First-principles data

* gaseous SnCl(NH2)2, name: diamidochlorotin: G0W0@ωB97X-D3(BJ)//ωB97X-D3(BJ) (remark: not checked against measurements) IE of occupied level 7, numbered from the top with degenerate levels merged 11.4 eV, IE of occupied level 8, numbered from the top with degenerate levels merged 11.7 eV, IE of occupied level 9, numbered from the top with degenerate levels merged 12.6 eV, IE of occupied level 10, numbered from the top with degenerate levels merged 12.9 eV, IE of occupied level 11, numbered from the top with degenerate levels merged 13.0 eV, IE of occupied level 12, numbered from the top with degenerate levels merged 13.3 eV